DFT results

Compound & Space group & Functional & Result \\
\hline
Au$_{4}$AlSn & C2/m, no. 12 & r2SCAN & interband part of Im ε(ω) at a photon energy of 0.5 eV 92; interband part of Im ε(ω) at a photon energy of 0.75 eV 66; interband part of Im ε(ω) at a photon energy of 1 eV 61; interband part of Im ε(ω) at a photon energy of 1.25 eV 43; interband part of Im ε(ω) at a photon energy of 1.5 eV 28; interband part of Im ε(ω) at a photon energy of 2 eV 19 \\
Mg$_{5}$In$_{2}$Ga$_{5}$ & C2/m, no. 12 & r2SCAN & interband part of Im ε(ω) at a photon energy of 0.5 eV 158; interband part of Im ε(ω) at a photon energy of 0.75 eV 101; interband part of Im ε(ω) at a photon energy of 1 eV 71; interband part of Im ε(ω) at a photon energy of 1.25 eV 48; interband part of Im ε(ω) at a photon energy of 1.5 eV 41; interband part of Im ε(ω) at a photon energy of 2 eV 28 \\
MgPd$_{5}$P$_{2}$ & Immm, no. 71 & r2SCAN & interband part of Im ε(ω) at a photon energy of 3 eV 8.3; interband part of Im ε(ω) at a photon energy of 5 eV 5.7 \\
Sc$_{5}$ZrPd$_{6}$ & Immm, no. 71 & r2SCAN & interband part of Im ε(ω) at a photon energy of 0.5 eV 26; interband part of Im ε(ω) at a photon energy of 0.75 eV 11; interband part of Im ε(ω) at a photon energy of 1 eV 14; interband part of Im ε(ω) at a photon energy of 1.25 eV 14; interband part of Im ε(ω) at a photon energy of 1.5 eV 9.3; interband part of Im ε(ω) at a photon energy of 2 eV 5.6 \\